First-principles data

bare molybdenum(110) versus amorphous SiO2, OH coverage 4.1 nm⁻², initial uptake of Mo(CO)6 after the inhibitor HCOOH (100 Pa; a layer with a one-molecule gap in each cell wherever it stays), 10 Pa precursor partial pressure / transition-state theory on r²SCAN+rVV10 (no better than guessing on published processes) (remark: this method missed its lab check on sticking probabilities; first steps on ideal surfaces, not a film's selectivity; one patch of a glass that a learned potential made; the slab has a lower form; this approach missed its lab check on selectivity; uptake on SiO2 is rough) / log10 of the uptake rate on Mo(110) over that on SiO2 (150 °C): -1.9 / log10 of the uptake rate on Mo(110) over that on SiO2 (250 °C): -2.1